Simulation summary

Task: estimate the HSE06 result for O interstitial near the amorphous HfO$_2$/amorphous SiO$_2$ interface (2.2 Å into the amorphous SiO2 from interface 2, bonded to 1 O + 1 Si at charge 0, bonded to 1 Hf + 1 Si at charge -2, Fermi level at the VBM of amorphous HfO2, against O2 molecules) (remark: one site in one model; includes a wider rearrangement of the stack; not converged with the cell's size; not checked against measurements).
Answer: ΔE$_f$, charge state -2 3.96 eV

Q: What does B2GP-PLYP-D3(BJ)//ωB97X-D3(BJ) give for the gas-phase ion-pair formation e⁻ + SiEt(OMe) → Si(OMe)⁺ + C2H5⁻ + e⁻ (remark: not checked against measurements)?
A: The thermochemical reaction threshold ΔE(0 K) is 9.36 eV.

Q: What does r2SCAN give for an In atom (bonded to 5 O; 3.00 Å from the defect) at interstitial H (charge -1; as H on metal; nearest metals Ga at 1.5 Å, Zn at 2.7 Å, Ga at 2.8 Å, Ga at 3.0 Å and In at 3.0 Å) in low-density a-InGaZnO$_4$ model with ρ = 5.24 g·cm⁻³ (remark: such values missed their lab check, which had only other elements; a learned potential made the glass; usually not the lowest form at this charge)?
A: The ¹¹⁵In NMR quadrupolar coupling parameter C_Q is 370 MHz and the η$_Q$ is 0.74.

Task: estimate the r²SCAN+rVV10 result for vacancy-compensated In-doped ZrO$_2$ (monoclinic, P21/c) with 12.5% In on cation sites and 3.12% vacancies on O sites (no applied stress, one SQS realization with cell contents Zr$_{28}$In$_4$O$_{62}$) (remark: not checked against measurements).
Answer: isotropic aggregate bulk modulus, (K$_V$ + K$_R$)/2 194 GPa and polycrystalline shear modulus in the Hill approximation 84 GPa

Task: estimate the PBEsol result for Hf$_{0.5}$Zr$_{0.5}$O$_2$:Sc (Pca2₁, 12.5% cation-site substitution, 3.12% of O sites vacant for charge balance) ((111) film, ε$_{xx}$ = ε$_{yy}$ = 0%, single SQS cell (Hf$_{14}$Zr$_{14}$Sc$_4$O$_{62}$)) (remark: not checked against measurements).
Answer: average clamped static dielectric constant 29.0, film k value (static, out-of-plane, fixed strain) 28.2, one third of the trace of the optical dielectric tensor 5.23, ε$_{11}$^S (static, a = long axis) 21.5, static dielectric constant along b at fixed strain 26.8 and static dielectric tensor component ε$_{33}$ at fixed strain, with 3 along the polar axis c 38.7

Q: What does r²SCAN-D4//ωB97X-D3(BJ) give for the gas-phase dissociation MoO(NMe2) → Mo(NMe2) + O (remark: not checked against measurements)?
A: The bond dissociation energy at 0 K is 6.78 eV.

Task: estimate the HSE06 ΔSCF on r²SCAN+rVV10 geometries result for a C atom (in C12H27HfO3; bonded to 3 H and C; one of 9 alike) of the adsorbed product of the step N-H* + Hf(OtBu)4 → N-Hf(OtBu)3* + tBuOH on β-Si$_3$N$_4$(0001) (6.0 NH$_2$/nm², 6.0 NH/nm²) (adsorbed at an areal density of 0.67/nm²) (remark: its lab check passed, but had no case like this; the product may have lower forms).
Answer: carbon 1s ionisation energy referred to the adsorbate-free surface's vacuum level after calibration against a single measured line 288.96 eV

Task: estimate the PBE0-D3(BJ)//ωB97X-D3(BJ) result for gaseous SbH2Et (name: ethyldihydridoantimony) (remark: not checked against measurements; the ion is at best metastable).
Answer: adiabatic electron affinity -0.63 eV and vertical photodetachment energy of the anion 0.35 eV

Task: estimate the r²SCAN ΔSCF on r²SCAN+rVV10 geometries result for an O atom (in C13H17HfO; bonded to C and Hf) of the adsorbed product of the step Si-H* + Hf(MeCp)2Me(OMe) → Si-Hf(MeCp)2(OMe)* + CH4 on silicon (100) surface in the 2×1 reconstruction with one hydrogen atom bonded to each dimer atom (adsorbed at an areal density of 0.85/nm²) (remark: not checked against measurements; the product may have lower forms).
Answer: core-level O 1s binding-energy shift (relative to O bonded to C and Hf in gaseous Hf(MeCp)2Me(OMe)) -0.23 eV, initial-state part of the O 1s shift (relative to O bonded to C and Hf in gaseous Hf(MeCp)2Me(OMe)) 1.15 eV and final-state (screening) part of the O 1s shift (relative to O bonded to C and Hf in gaseous Hf(MeCp)2Me(OMe)) -1.38 eV

Q: What does LAK + Boltzmann transport with a constant relaxation time give for LuNi$_2$ Laves phase in Fd$\bar{3}$m (r2SCAN-relaxed structure) (remark: the same calculation in r2SCAN missed its lab check on Hall coefficients for a constant mean free path)?
A: The ordinary R$_H$ at 295 K (low-field limit, negative if electron-like) is 2.77 ×10⁻¹⁰ m³/C.

Task: estimate the ωB97M-V//ωB97X-D3(BJ) result for the gas-phase dissociation ReO2Br⁺ → ReO2 + Br⁺ (remark: not checked against measurements).
Answer: D(0 K) 6.03 eV

Q: What does binary-encounter-Bethe (BEB) theory on Hartree-Fock orbitals with an ωB97M-V threshold give for gaseous Ru(OH) (name: hydroxoruthenium) (remark: not checked against measurements; Hartree-Fock's electronic state may differ from DFT's)?
A: The total electron ionization (EI) cross-section maximum is 8.44 Å² and the electron energy at the ionization cross section maximum is 78 eV.

Q: What does r²SCAN+rVV10 give for the vacancy left by removing a top Zn atom (originally bonded to 4 Cl) and 2 Cl on δ-ZnCl2(100) (1.82 nm² cell) (remark: not checked against measurements)?
A: The change in energy once the other metal atoms can change sites is -0.78 eV.

Q: What does r²SCAN-D4/SMD//B3LYP-D4 give for the aqueous cleavage of the Si-O bond of Si(OCH3)2(CH2OC(O)(C(CH3)(=CH2)))-OCH3 by acid hydrolysis with H3O⁺ (3 additional explicit water molecules, 1 M etchant, associative mechanism) (remark: this method missed its lab check; probably too high, as the hydronium must stay beside the bond)?
A: The Gibbs free energy of activation ΔG‡ at 25 °C for the greatest climb from the reactants or any previously reached minimum is 63.1 kJ mol⁻¹ and the log₁₀(k$_{TST}$/s⁻¹) per bond (25 °C, [etchant] = 1 M) is 1.7.

Q: What does DD-PBE0 on r²SCAN geometries give for an Ru atom dissolved interstitially in amorphous Zr$_2$Al$_2$O$_7$ (+2 charge state, average over supercells) (remark: not checked against measurements; a learned potential made the glass; a lower path may be missing)?
A: The effective migration barrier over 10 Å, measured from the lowest site is 3.68 eV.

Task: estimate the r²SCAN+rVV10//rev-vdW-DF2 result for the reaction Al(acac)Cl* → AlCl* + acac* on Al-terminated RuAl(100) (acac: acetylacetonate) (remark: this method puts whole depositions too far uphill).
Answer: reaction energy for separately adsorbed reactants and products 2.25 eV

Task: estimate the transition-state theory on r²SCAN+rVV10 result for one Kr atom in amorphous ZrO2 (at one cell's bottleneck, in a ring of 5 Zr and 5 O atoms, centred 1.68 Å from the nearest atom of the undisturbed glass, closest contact Kr to O 2.55 Å) (remark: not checked against measurements; a learned potential made the glass; bonds of the glass change; a lower path may be missing; uncertain by an order of magnitude or more; a real film may be far more permeable).
Answer: log10 of that cell's dilute-gas permeability in mol/(m s Pa) at 25 °C -125.6, log10 of that cell's dilute-gas permeability in mol/(m s Pa) at 200 °C -84.6 and log10 of that cell's dilute-gas permeability in mol/(m s Pa) at 400 °C -63.8

Q: What does r2SCAN give for ScRu$_3$C in Pm$\bar{3}$m?
A: The a-axis length is 4.056 Å.
In the lab, it shows a = 4.031 Å (filled Cu3Au type, slightly carbon-deficient ScRu3C1-x, in equilibrium with Ru and C).

Task: estimate the optB88-vdW//rev-vdW-DF2 result for the surface reaction Al(CH$_3$CH(CH$_2$)CH$_3$)2Cl(ads) → Al(CH$_3$CH(CH$_2$)CH$_3$)Cl(ads) + CH$_3$CH(CH$_2$)CH$_3$(ads) on RhAl(110) with mixed Al/Rh termination (remark: this method puts whole depositions too far uphill; an adsorbate has partly split).
Answer: reaction energy for separately adsorbed reactants and products 0.03 eV

Q: What does HISS give for N_O in amorphous In-Ga-Zn-O (In:Ga:Zn = 1:1:2) (fourfold O site in the pristine host, with Ga at 1.88 Å and Zn at 2.02, 2.07 and 2.08 Å) (remark: a learned potential made the glass; not checked against measurements, and a related check on crystals missed; a single hole may be bound too weakly; one site in one model; may include the glass's own relaxation; includes a lasting rearrangement of the glass)?
A: The effective U parameter (correlation energy) is 0.16 eV.

Q: What does r²SCAN+rVV10//rev-vdW-DF2 give for CH$_3$C* → CH$_3$* + C* on Ru(10$\bar{1}$1) (remark: not checked against measurements)?
A: The reaction energy for separately adsorbed reactants and products is -0.29 eV.

Task: estimate the PBEsol ΔSCF on r²SCAN+rVV10 geometries result for a surface Ti atom (bonded to 8 Si, and to S of the adsorbate; level with the adsorbate-free surface's top heavy atom) beside intact adsorbed thiophene on clean C54-TiSi$_2$(001) (adsorbed at an areal density of 0.64/nm²) (remark: its lab check passed, but had no case like this; the thin slab distorts; the surface is metastable, as it has a lower form; its calibration, in a metal, may not carry over).
Answer: Ti 2p3/2 binding energy (referenced to the Fermi level, calibrated to one measured line) 453.83 eV

Task: estimate the PBE0-D3(BJ)//ωB97X-D3(BJ) result for the gas-phase dissociation Ru(allyl)Br(CO)3 → RuBr(CO)3 + allyl (remark: not checked against measurements).
Answer: bond dissociation energy at 0 K 2.47 eV

Task: estimate the r²SCAN ΔSCF result for an O atom (neighbours Ga at 1.90 Å (which has 4 O), Ga at 2.00 Å (4 O), Ga at 2.12 Å (4 O), Ga at 2.14 Å (5 O); 2.28 Å from the defect) at an O vacancy (charge 0; the missing O was bonded to 3 Ga; nearest metals Ga at 1.5 Å, Ga at 1.7 Å, Ga at 2.0 Å, Ga at 2.8 Å and Ga at 3.1 Å) in amorphous Ga2O3 (remark: not checked against measurements; a learned potential made the glass).
Answer: O 1s XPS binding energy shift vs. the mean over O atoms in the defect-free film 0.64 eV